[LAK on r²SCAN geometries] SiGe (F-43m) with Sn on 6.25% of the Si sites (1.5×10²¹ cm⁻³), ordered alloy, periodic array of neutral dopants, at the undoped r2SCAN lattice, no spin-orbit coupling (remark: not checked against measurements): host-core-aligned shift of the valence band maximum (VBM) with doping = 0.074 eV, Bloch character retained by the valence band edge = 96 %, tin character of the valence band edge = 6.7 %, shift of the conduction band minimum on doping, referenced to the host atomic cores = 0.004 eV, retained spectral weight at the conduction band minimum (CBM) = 98 %, proportion of the CBM wavefunction residing on Sn = 4.1 %
[LAK on r²SCAN geometries] tellurium-doped 4H-SiC (P6_3mc) containing 1.3×10²¹ cm⁻³ of substitutional Te_Si (2.78% of that sublattice), periodic supercell, dopant charge state q = 0, k site next to 4 C, undoped r2SCAN cell parameters, site point group C_s, SOC not included (remark: not checked against measurements; another form is close in energy, and other methods may prefer it): host-core-aligned shift of the valence band maximum (VBM) with doping = -0.049 eV, Bloch character retained by the valence band edge = 97 %, tellurium character of the valence band edge = 0.9 %
[TASK on r²SCAN+rVV10 geometries] 2H-WSe2 (P63/mmc) substitutionally doped with niobium to 5.0×10²⁰ cm⁻³ (3.12% of the tungsten sites), neutral dopants periodically arranged in the layered bulk, cell fixed to the undoped r2SCAN+rVV10 one, spin-orbit interaction omitted (remark: not checked against measurements): host-core-aligned shift of the valence band maximum (VBM) with doping = 0.062 eV, Bloch character retained by the valence band edge = 97 %, niobium character of the valence band edge = 3.6 %, shift of the conduction band minimum on doping, referenced to the host atomic cores = 0.023 eV, retained spectral weight at the conduction band minimum (CBM) = 98 %, proportion of the CBM wavefunction residing on Nb = 0.8 %
[LAK on r²SCAN geometries] zinc-blende SiC (3C, F-43m) containing 4.5×10²⁰ Sn atoms/cm³ in place of 0.926% of the C atoms, non-SOC calculation, ordered array of neutral impurities, host at its undoped r2SCAN lattice constants (remark: not checked against measurements): host-core-aligned shift of the valence band maximum (VBM) with doping = -0.081 eV, Bloch character retained by the valence band edge = 85 %, tin character of the valence band edge = 1.2 %, shift of the conduction band minimum on doping, referenced to the host atomic cores = -0.023 eV, retained spectral weight at the conduction band minimum (CBM) = 98 %, proportion of the CBM wavefunction residing on Sn = 1.3 %
[LAK on r²SCAN geometries] gallium-doped silicon (Fd-3m) with a substitutional dopant concentration of 2.3×10²⁰ cm⁻³ (0.463 at.%), non-SOC calculation, ordered array of neutral impurities, host at its undoped r2SCAN lattice constants (remark: not checked against measurements): host-core-aligned shift of the valence band maximum (VBM) with doping = 0.060 eV, Bloch character retained by the valence band edge = 94 %, gallium character of the valence band edge = 3.0 %, shift of the conduction band minimum on doping, referenced to the host atomic cores = 0.018 eV, retained spectral weight at the conduction band minimum (CBM) = 99 %, proportion of the CBM wavefunction residing on Ga = 0.3 %
[TASK on r²SCAN geometries] P42/mnm phase of SnO2 in which niobium substitutes for 2.08% of the tin atoms (5.7×10²⁰ dopants per cm³), non-SOC calculation, ordered array of neutral impurities, host at its undoped r2SCAN lattice constants (remark: not checked against measurements; dopant states pin the Fermi level, so the carrier count is an estimate): host-core-aligned shift of the valence band maximum (VBM) with doping = -0.019 eV, Bloch character retained by the valence band edge = 99 %, niobium character of the valence band edge = 0.0 %, shift of the conduction band minimum on doping, referenced to the host atomic cores = 0.044 eV, retained spectral weight at the conduction band minimum (CBM) = 97 %, proportion of the CBM wavefunction residing on Nb = 0.5 %
[LAK on r²SCAN geometries] heavily doped GaAs (F-43m) with 3.7% substitution of Ga by Be ([Be] = 8.1×10²⁰ cm⁻³), non-SOC calculation, ordered array of neutral impurities, host at its undoped r2SCAN lattice constants (remark: not checked against measurements): host-core-aligned shift of the valence band maximum (VBM) with doping = 0.059 eV, Bloch character retained by the valence band edge = 99 %, beryllium character of the valence band edge = 0.7 %, shift of the conduction band minimum on doping, referenced to the host atomic cores = 0.069 eV, retained spectral weight at the conduction band minimum (CBM) = 96 %, proportion of the CBM wavefunction residing on Be = 0.4 %
[TASK on r²SCAN geometries] C2/m β-Ga2O3 with 2.78% Br-for-O substitution (1.6×10²¹ dopants per cm³), periodic array of neutral dopants, site beside 3 Ga (1 of them tetrahedral), at the undoped r2SCAN lattice, no spin-orbit coupling (remark: not checked against measurements; forms that distort the whole host were lower): host-core-aligned shift of the valence band maximum (VBM) with doping = 0.079 eV, Bloch character retained by the valence band edge = 80 %, bromine character of the valence band edge = 12 %, shift of the conduction band minimum on doping, referenced to the host atomic cores = -0.063 eV, retained spectral weight at the conduction band minimum (CBM) = 95 %, proportion of the CBM wavefunction residing on Br = 1.1 %
[r2SCAN meta-GGA] crystalline silicon (Fd-3m) doped to 1.5×10²¹ cm⁻³ with substitutional bismuth (3.12 atomic percent), non-SOC calculation, ordered array of neutral impurities, host at its undoped r2SCAN lattice constants (remark: not checked against measurements): host-core-aligned shift of the valence band maximum (VBM) with doping = -0.048 eV, Bloch character retained by the valence band edge = 96 %, bismuth character of the valence band edge = 6.7 %, shift of the conduction band minimum on doping, referenced to the host atomic cores = -0.160 eV, retained spectral weight at the conduction band minimum (CBM) = 85 %, proportion of the CBM wavefunction residing on Bi = 10 %
[TASK on r²SCAN geometries] phosphorus-doped 4H-SiC (P6_3mc) containing 1.0×10²¹ cm⁻³ of substitutional P_C (2.08% of that sublattice), dopants: neutral and periodic, site: hexagonal, neighbors: 4 Si, lattice: undoped r2SCAN, site symmetry: 3m, SOC: off (remark: not checked against measurements; another form is close in energy, and other methods may prefer it): host-core-aligned shift of the valence band maximum (VBM) with doping = -0.007 eV, Bloch character retained by the valence band edge = 99 %, phosphorus character of the valence band edge = 2.7 %, shift of the conduction band minimum on doping, referenced to the host atomic cores = -0.121 eV, retained spectral weight at the conduction band minimum (CBM) = 99 %, proportion of the CBM wavefunction residing on P = 2.5 %
[r2SCAN meta-GGA] Si3Ge (P-4m2) with B on 0.694% of the Si sites (2.5×10²⁰ cm⁻³), ordered alloy, periodic array of neutral dopants, site beside 4 Si, at the undoped r2SCAN lattice, site symmetry -42m, no spin-orbit coupling (remark: not checked against measurements; another form is close in energy, and other methods may prefer it): host-core-aligned shift of the valence band maximum (VBM) with doping = 0.033 eV, Bloch character retained by the valence band edge = 99 %, boron character of the valence band edge = 0.9 %, shift of the conduction band minimum on doping, referenced to the host atomic cores = 0.010 eV, retained spectral weight at the conduction band minimum (CBM) = 100 %, proportion of the CBM wavefunction residing on B = 0.0 %
[r2SCAN meta-GGA] C2/m β-Ga2O3 with 8.33% Tl-for-Ga substitution (3.2×10²¹ dopants per cm³), neutral dopant in a periodic supercell, site coordinated by 6 O, undoped r2SCAN lattice parameters, C_s site symmetry, without SOC (remark: not checked against measurements): host-core-aligned shift of the valence band maximum (VBM) with doping = -0.007 eV, Bloch character retained by the valence band edge = 77 %, thallium character of the valence band edge = 2.1 %, shift of the conduction band minimum on doping, referenced to the host atomic cores = -0.290 eV, retained spectral weight at the conduction band minimum (CBM) = 94 %, proportion of the CBM wavefunction residing on Tl = 16 %
[TASK on r²SCAN+rVV10 geometries] 2H-MoSe2 (P63/mmc) with P on 1.56% of the Se sites (5.0×10²⁰ cm⁻³), bulk layered crystal, periodic array of neutral dopants, at the undoped r2SCAN+rVV10 lattice, no spin-orbit coupling (remark: not checked against measurements): host-core-aligned shift of the valence band maximum (VBM) with doping = 0.093 eV, Bloch character retained by the valence band edge = 90 %, phosphorus character of the valence band edge = 4.0 %, shift of the conduction band minimum on doping, referenced to the host atomic cores = 0.022 eV, retained spectral weight at the conduction band minimum (CBM) = 98 %, proportion of the CBM wavefunction residing on P = 0.2 %
[r2SCAN meta-GGA] heavily doped GaAs (F-43m) with 3.12% substitution of Ga by Ge ([Ge] = 6.9×10²⁰ cm⁻³), non-SOC calculation, ordered array of neutral impurities, host at its undoped r2SCAN lattice constants (remark: not checked against measurements): host-core-aligned shift of the valence band maximum (VBM) with doping = -0.037 eV, Bloch character retained by the valence band edge = 100 %, germanium character of the valence band edge = 0.5 %, shift of the conduction band minimum on doping, referenced to the host atomic cores = -0.208 eV, retained spectral weight at the conduction band minimum (CBM) = 68 %, proportion of the CBM wavefunction residing on Ge = 9.9 %
[LAK on r²SCAN geometries] heavily doped SiGe (F-43m) with 1.56% substitution of Ge by Tl ([Tl] = 3.7×10²⁰ cm⁻³), neutral dopants arranged periodically in an ordered alloy, fixed undoped r2SCAN cell, without spin-orbit interaction (remark: not checked against measurements): host-core-aligned shift of the valence band maximum (VBM) with doping = 0.150 eV, Bloch character retained by the valence band edge = 81 %, thallium character of the valence band edge = 6.7 %, shift of the conduction band minimum on doping, referenced to the host atomic cores = 0.027 eV, retained spectral weight at the conduction band minimum (CBM) = 99 %, proportion of the CBM wavefunction residing on Tl = 0.6 %
[LAK on r²SCAN geometries] GaAs (F-43m) with O on 6.25% of the As sites (1.4×10²¹ cm⁻³), periodic array of neutral dopants, at the undoped r2SCAN lattice, no spin-orbit coupling (remark: not checked against measurements; its carriers are neither clearly free nor bound): host-core-aligned shift of the valence band maximum (VBM) with doping = -0.147 eV, Bloch character retained by the valence band edge = 85 %, oxygen character of the valence band edge = 2.1 %
[HSE06 on r²SCAN geometries] Sn-doped InGaZnO4 (R3m, 11.1% of In sites substituted, 1.4×10²¹ cm⁻³), Ga/Zn layer-ordered crystal, periodic neutral dopants, pristine r2SCAN cell, no SOC (remark: not checked against measurements): host-core-aligned shift of the valence band maximum (VBM) with doping = 0.007 eV, Bloch character retained by the valence band edge = 100 %, tin character of the valence band edge = 0.0 %, shift of the conduction band minimum on doping, referenced to the host atomic cores = -0.264 eV, retained spectral weight at the conduction band minimum (CBM) = 98 %, proportion of the CBM wavefunction residing on Sn = 4.5 %
[LAK on r²SCAN geometries] W-doped InGaZnO4 (R3m, 11.1% of Ga sites substituted, 1.4×10²¹ cm⁻³), crystalline, Ga and Zn in distinct layers, ordered neutral dopants, lattice constants fixed at pristine r2SCAN values, dopant site symmetry m, SOC neglected (remark: not checked against measurements; another form is close in energy, and other methods may prefer it): host-core-aligned shift of the valence band maximum (VBM) with doping = -0.061 eV, Bloch character retained by the valence band edge = 95 %, tungsten character of the valence band edge = 0.5 %, valence band edge spin splitting (minority minus majority) = 0.020 eV, shift of the conduction band minimum on doping, referenced to the host atomic cores = 0.028 eV, retained spectral weight at the conduction band minimum (CBM) = 98 %
[TASK on r²SCAN geometries] P42/mnm phase of SnO2 containing 1.1×10²¹ tantalum atoms per cm³ in place of 4.17% of its tin atoms, non-SOC calculation, ordered array of neutral impurities, host at its undoped r2SCAN lattice constants (remark: not checked against measurements): host-core-aligned shift of the valence band maximum (VBM) with doping = -0.046 eV, Bloch character retained by the valence band edge = 99 %, tantalum character of the valence band edge = 0.0 %, shift of the conduction band minimum on doping, referenced to the host atomic cores = 0.062 eV, retained spectral weight at the conduction band minimum (CBM) = 97 %, proportion of the CBM wavefunction residing on Ta = 1.2 %
[HSE06 on r²SCAN geometries] P42/mnm phase of SnO2 containing 1.1×10²¹ chlorine atoms per cm³ in place of 2.08% of its oxygen atoms, neutral dopants in a periodic supercell, undoped r2SCAN lattice parameters, C_2v site symmetry, without SOC (remark: not checked against measurements; another form is close in energy, and other methods may prefer it): host-core-aligned shift of the valence band maximum (VBM) with doping = -0.021 eV, Bloch character retained by the valence band edge = 95 %, chlorine character of the valence band edge = 1.2 %, shift of the conduction band minimum on doping, referenced to the host atomic cores = -0.127 eV, retained spectral weight at the conduction band minimum (CBM) = 98 %, proportion of the CBM wavefunction residing on Cl = 1.0 %
[TASK on r²SCAN geometries] R3m InGaZnO4 with F substituted for 1.56% of the O atoms (7.7×10²⁰ cm⁻³), crystal with Ga and Zn in separate layers, periodic array of neutral dopants, site beside 1 Ga and 3 Zn, at the undoped r2SCAN lattice, site symmetry 3m, no spin-orbit coupling (remark: not checked against measurements; another form is close in energy, and other methods may prefer it): host-core-aligned shift of the valence band maximum (VBM) with doping = -0.054 eV, Bloch character retained by the valence band edge = 90 %, fluorine character of the valence band edge = 0.1 %, shift of the conduction band minimum on doping, referenced to the host atomic cores = -0.072 eV, retained spectral weight at the conduction band minimum (CBM) = 99 %, proportion of the CBM wavefunction residing on F = 0.2 %
[LAK on r²SCAN geometries] Si (Fd-3m) with C on 0.463% of the Si sites (2.3×10²⁰ cm⁻³), periodic array of neutral dopants, at the undoped r2SCAN lattice, no spin-orbit coupling (remark: not checked against measurements): host-core-aligned shift of the valence band maximum (VBM) with doping = 0.000 eV, Bloch character retained by the valence band edge = 99 %, carbon character of the valence band edge = 0.4 %, shift of the conduction band minimum on doping, referenced to the host atomic cores = 0.003 eV, retained spectral weight at the conduction band minimum (CBM) = 99 %, proportion of the CBM wavefunction residing on C = 0.4 %
[LAK on r²SCAN geometries] heavily doped SiGe (F-43m) with 0.926% substitution of Si by In ([In] = 2.2×10²⁰ cm⁻³), neutral dopants arranged periodically in an ordered alloy, fixed undoped r2SCAN cell, without spin-orbit interaction (remark: not checked against measurements): host-core-aligned shift of the valence band maximum (VBM) with doping = 0.077 eV, Bloch character retained by the valence band edge = 89 %, indium character of the valence band edge = 3.3 %, shift of the conduction band minimum on doping, referenced to the host atomic cores = 0.016 eV, retained spectral weight at the conduction band minimum (CBM) = 99 %, proportion of the CBM wavefunction residing on In = 0.3 %
[TASK on r²SCAN geometries] P42/mnm phase of SnO2 containing 1.1×10²¹ bismuth atoms per cm³ in place of 4.17% of its tin atoms, non-SOC calculation, ordered array of neutral impurities, host at its undoped r2SCAN lattice constants (remark: not checked against measurements; its carriers are neither clearly free nor bound): host-core-aligned shift of the valence band maximum (VBM) with doping = -0.015 eV, Bloch character retained by the valence band edge = 99 %, bismuth character of the valence band edge = 0.0 %, valence band edge spin splitting (minority minus majority) = 0.027 eV